{"compound": "isolated system of one neutral rhodium atom and one neutral lead atom", "system": "pair energy minus the sum of the isolated-atom energies, lowest state found", "method": "scalar-relativistic MP2", "remark": "not checked against measurements; lacks spin-orbit coupling, which matters here; far from CCSD(T), as second order isn't enough", "interaction energy at a separation of 1.8 Å [eV]": 4.323, "interaction energy at a separation of 2 Å [eV]": -1.779, "interaction energy at a separation of 2.2 Å [eV]": -4.185}
{"compound": "clean W(110) surface", "system": "one impact of a neutral 35 eV Ar atom, incident perpendicular to a 0 K slab, targeted 0.1 Å from the uppermost W atom, undeflected path passing 0.10 Å from a top W atom and 1.48 Å from one 2.1 Å below the top, at the instant of peak force on the projectile", "method": "RPBE on r2SCAN geometries", "remark": "not checked against measurements; one trajectory, not a mean", "potential energy change ΔE_pot from the resting slab and far-off projectile [eV]": 30.18}
{"compound": "hexagonal Re", "space_group": "P6_3/mmc", "system": "I1-type BSF on (0001), ε∥ = +2% (biaxial, in-plane, tension positive)", "method": "r2SCAN", "remark": "rough", "dilatation normal to the fault plane [angstrom]": 0.01}
{"compound": "bare Ir(111)", "system": "Si atom (in Cl3Si; bonded to 3 Cl, and to Ir of the surface) of reacted Si2Cl6 (split into Cl2Si (on Ir), Cl3Si (on Ir) and Cl (on Ir)), coverage 0.98 per nm²", "method": "RPBE ΔSCF on r2SCAN+rVV10 geometries", "remark": "its lab check passed, but had no case like this; other products may be lower", "Si 2p3/2 core-electron binding energy (CEBE) from EF on a scale anchored to one measured line [eV]": 101.30}
{"compound": "the gas-phase dissociative ionization e⁻ + ZnCl(iPr-amd) → Zn(iPr-amd) + Cl⁺ + 2 e⁻", "system": "iPr-amd: N,N'-diisopropylacetamidinato", "method": "B2GP-PLYP-D3(BJ)//ωB97X-D3(BJ)", "remark": "not checked against measurements", "0 K thermochemical limit for the reaction [eV]": 17.55}
{"compound": "SiH3Cl on (131)-oriented C54 TiSi2 with a mixed Si/Ti terminating layer (crystal axes chosen so that a < b < c)", "method": "optB88-vdW//rev-vdW-DF2", "remark": "the same calculation in rev-vdW-DF2 missed its lab check; some starts fell apart, so it may be short-lived", "adsorption energy E_ads (negative = bound) [eV]": -1.51, "ΔEf (vs. SiH4(g), HCl(g), H2(g)) [eV]": -2.30}
{"compound": "gas-phase dissociative electron attachment e⁻ + ZnEtPh → ZnPh + C2H5⁻", "method": "B2GP-PLYP-D3(BJ)//ωB97X-D3(BJ)", "remark": "not checked against measurements", "0 K thermochemical limit for the reaction [eV]": 3.16}
{"compound": "amorphous In-Zn oxide (In:Zn = 1:2)", "system": "O atom (bonded to 2 In and 2 Zn; 3.39 Å from the defect) at an O vacancy holding one H (charge +1; as H on metal; the missing O was bonded to 2 In and 2 Zn; nearest metals Zn at 2.0 Å, Zn at 2.1 Å, In at 2.1 Å, In at 2.4 Å and Zn at 3.4 Å)", "method": "r2SCAN", "remark": "not checked against measurements; a learned potential made the glass; without the cell's charged background, about 0.2 eV higher per unit of positive charge; with the core hole its sign may differ", "ΔEB(O 1s, initial state) with respect to the pristine-film O average [eV]": 0.21, "initial-state O 1s core-level shift (CLS) from the same atom's binding energy in the pristine structure [eV]": 0.09}
{"compound": "hydroxylated m-HfO2(-111) with 2.3 terminal and 2.3 bridging OH groups per nm²", "system": "gain peak (mostly the N-H stretch of NH bonded to C and Hf) in the infrared difference spectrum (after less before, reacting groups only, field normal to the surface, 20 cm-1 line width) of the step OH* + aniline → NHPh* + H2O, cell area 1.3 nm²", "method": "r2SCAN+rVV10", "remark": "such values missed their lab check in r2SCAN+rVV10; the product may have lower forms", "band position (harmonic approximation) [cm⁻¹]": 3490}
{"compound": "amorphous TiO2 surface with an OH density of 4.1 nm⁻²", "system": "reaction O-H* + MoCl5 → O-MoCl4* + HCl at a full inhibitor layer of 3-hexyne (bound by hexyne + H* → C6H11*; 2.7 per nm²), 1.46 nm² supercell", "method": "optB88-vdW//r2SCAN+rVV10", "remark": "not checked against measurements; one patch of a glass that a learned potential made", "ΔEr for non-interacting reactants going to non-interacting products [eV]": -1.05}
{"compound": "polar orthorhombic (Pca21) Hf0.5Zr0.5O2 with Ti on 6.25% of the cation sites", "system": "(001) film at -1% biaxial strain, one quasi-random Hf15Zr15Ti2O64 cell, uniform polarization reversal with the polar and spacer layers swapping roles", "method": "LDA", "remark": "not checked against measurements", "energy barrier to polarisation reversal, ΔEb [meV per formula unit]": 59.7, "energy of the switched state relative to the initial state, with the dopant sites unchanged [meV per formula unit]": 0.0, "spontaneous polarization Ps (half the switched charge along c) [μC/cm2]": 60.3}
{"compound": "gas-phase dissociative electron attachment e⁻ + RuCp(CO)2 → Ru(CO)2 + Cp⁻", "method": "r2SCAN-D4//ωB97X-D3(BJ)", "remark": "not checked against measurements", "0 K thermochemical limit for the reaction [eV]": 2.35}
{"compound": "gas-phase RuH2F2 fragmenting into RuH2F and atomic fluorine", "method": "r2SCAN-D4//ωB97X-D3(BJ)", "remark": "not checked against measurements; a species has a lower, rearranged form", "bond strength (BDE, 0 K) [eV]": 5.10}
{"compound": "pristine TiN(100)", "system": "tricarbonyl(2,3-dimethylbutadiene)ruthenium adsorbed on a full inhibitor layer of aniline (bound by aniline → C6H6N* + ½ H2; 4.5 per nm²), in-plane cell area 1.78 nm², pressure of the gas 10 Pa", "method": "transition-state theory on rev-vdW-DF2//r2SCAN+rVV10", "remark": "not checked against measurements; its electronic state is in doubt; with estimated vibrations", "log10(θ) at adsorption-desorption equilibrium for the intact molecule, 250 °C, reactions ignored": -11.8}
{"compound": "CO adsorbed on Si(100)-(2×1), with one F on each dimer atom", "system": "coverage 0.85 per nm², intact", "method": "HSE06-D3//r2SCAN+rVV10", "remark": "not checked against measurements; at best metastable, as a reacted form is lower in r2SCAN+rVV10", "adsorption energy (negative if bound) [eV]": -0.24}
{"compound": "monoclinic ZrO2", "space_group": "P21/c", "system": "vacancy of O, on the O site with 3 Zr neighbours at a mean 2.09 Å, net spin 0 μB at charge +2 and 1 μB at charge +1", "method": "r2SCAN", "remark": "the host also self-traps holes; such values missed their lab check", "emission FWHM at 0 K for hole capture in charge state +1 [eV]": 0.52}